DFT results

| formula | space group | case | method | remark | result |
|---|---|---|---|---|---|
| Rb₄IrO₄ | I4/m, no. 87 | - | HISS | not the ground state | computed band gap Eg 3.2 eV |
| Sn₇SiGe₈ | Cm, no. 8 | neutral point defect V_Ge (site 8 of 8), 48-atom supercell, referenced to the pure elements | MACE-MPA-0 (machine-learned potential) | doubtful: a label or description may not fit the structure that was computed | E_f 0.0 eV |
| TiCoSn | Pnma, no. 62 | (010) surface, 8.1 Å slab | optPBE-vdW | - | density of electronic states g(E) within roughly 0.2 eV on either side of the Fermi level 1.089 states/eV per atom |
| AlBN₂ | Imm2, no. 44 | point defect In_B (site 3 of 3), 12.5% In doping | TASK | - | computed widest gap in the density of states around EF 3.433 eV; computed gap between the highest occupied and lowest unoccupied levels 3.433 eV |